First-principles data

## Cd₃SnS₂TeSe [Pmm2, No. 25]
HSE06 results
density of states within about 0.4 eV of the Fermi level: 0.099 states/eV per atom